Calculated properties

Ti5Al2C3(0001) [R-3m]/BN(0001) [P63/mmc] stack by r²SCAN+rVV10 -> shortest interfacial contact distance 2.17 Å, interface dipole (ID) 1.96 eV
Hf(0001) [P63/mmc]/BaSnO3(100) [Pm-3m] stack, lattice match 3 by r²SCAN+rVV10 -> shortest interfacial contact distance 2.02 Å, interface dipole (ID) 3.13 eV
Pt(100) [Fm-3m]/Lu2O3(100) [Ia-3] stack by r²SCAN+rVV10 -> shortest interfacial contact distance 2.03 Å, interface dipole (ID) 0.833 eV
MoSi2(101) [I4/mmm]/B6O(10-11) [R-3m] stack by r²SCAN+rVV10 -> shortest interfacial contact distance 2.06 Å, interface dipole (ID) -0.558 eV
P3121 AlAsO4(0001) on P3121 AlPO4(0001) by r²SCAN+rVV10 -> shortest interfacial contact distance 1.73 Å
Ti(10-11) [P63/mmc]/MgGeAs2(110) [I-42d] stack by r²SCAN+rVV10 -> shortest interfacial contact distance 2.45 Å, interface dipole (ID) 0.103 eV
WC(11-20) [P-6m2]/CaCO3(0001) [R-3c] stack by r²SCAN+rVV10 -> shortest interfacial contact distance 2.06 Å, interface dipole (ID) 0.779 eV
V2AlC(0001) [P63/mmc]/Ag2BaS2(0001) [P-3m1] stack by r²SCAN+rVV10 -> shortest interfacial contact distance 2.36 Å, interface dipole (ID) 1.36 eV